First-principles data

Formula, Space group, Case, Functional, Remark, E_vac − E_F [eV]
La3Au4Zn4(001) surface, No. 71, "LaAu2-terminated, with La beneath", DFT (r2SCAN), -, 3.55
Ce2Mo2C3(100) surface, No. 12, "C-terminated, with Ce beneath", DFT (r2SCAN), -, 4.13
CrGa4(110) surface, No. 229, "terminated by 2 Ga, with CrGa2 beneath", DFT (r2SCAN), -, 3.44
YSi3(101) surface, No. 139, "terminated by half a plane of Si, with Y beneath", DFT (r2SCAN), -, 4.06
Ba2SrZn2Ge2(0001) surface, No. 166, "Ba-terminated, with ZnGe beneath", r2SCAN+rVV10, -, 3.05
tetrataenite (FeNi), -, "(101) facet, FeNi-terminated, with FeNi beneath", DFT (r2SCAN), -, 4.90
skutterudite-type NiSb3(110) surface, -, "terminated by 2 Sb, with Ni2Sb2 beneath", DFT (r2SCAN), -, 4.61
LaIrSiP(001) surface, No. 129, "P-terminated, with La beneath", DFT (r2SCAN), -, 4.04
Ta5Mn(001) surface, No. 123, "Ta-terminated, with Mn beneath", DFT (r2SCAN), -, 4.25
Li2AuGe, F-43m, "(111) surface, ending in Li over Ge", DFT (r2SCAN), -, 2.84
CrNi2Ir(112) surface, No. 119, "CrNi2Ir-terminated, with CrNi2Ir beneath", DFT (r2SCAN), -, 4.91
Zr3AuIn2, P4/mmm, "(100) surface, ending in AuIn2 over 3 Zr", DFT (r2SCAN), -, 4.40
Ho3PON4(100) surface, No. 140, "Ho-terminated, with 2 N beneath", DFT (r2SCAN), "The ionisation energy lies outside the usual range, so it may be wrong", 1.44
L10 MnPd, P4/mmm, "(101) surface, ending in MnPd over MnPd", DFT (r2SCAN), -, 4.67
Ta4FeP(001) surface, No. 124, "terminated by 4 Ta, with FeP beneath", DFT (r2SCAN), -, 4.41
TaNi2, I4/mmm, "(101) surface, ending in Ni over Ta", DFT (r2SCAN), -, 4.94
Mg4CuGa(101) surface, No. 97, "Mg-terminated, with Cu beneath", DFT (r2SCAN), -, 3.72
YNi4As2(110) surface, No. 136, "terminated by 2 Ni, with Ni2As beneath", DFT (r2SCAN), -, 4.51
BaPd2Bi2(100) surface, No. 11, "Bi-terminated, with BaPdBi beneath", r2SCAN+rVV10, -, 3.81
FeV2Se4(20-1) surface, No. 8, "Se-terminated, with Se and Fe beneath", DFT (r2SCAN), -, 5.45
Y4RhZn2Al(10-11) surface, No. 166, "terminated by half a plane of Al, with Y beneath", DFT (r2SCAN), -, 3.39
NaYbS2(10-11) surface, No. 166, "terminated by half a plane of S, with half a plane of Yb, half a plane of S and Na beneath", DFT (r2SCAN), -, 5.88
YFe4Ge2, P42/mnm, "(100) surface, ending in Ge over Fe", DFT (r2SCAN), -, 4.57
Sc2GaGe(100) surface, No. 38, "ScGa-terminated, with ScGe beneath", DFT (r2SCAN), -, 4.03